DFT results

Crystal	Symmetry	Case	Method	Electron affinity χ [eV]
CsTi2Cl7	P21/m	(001) surface, ending in Cs (out of CsCl3) over 3 Cl (out of CsCl3) and Ti2Cl, from the bulk band edges	r2SCAN+U+rVV10	2.23